Computed values

We ran r2SCAN+rVV10 on orthorhombic Sc3Sb (Cmcm, orthorhombic) and found that its formation energy is -0.65 eV per atom.

When MnFeSi2 (P21) is calculated with r²SCAN, the formation energy is -0.29 eV per atom.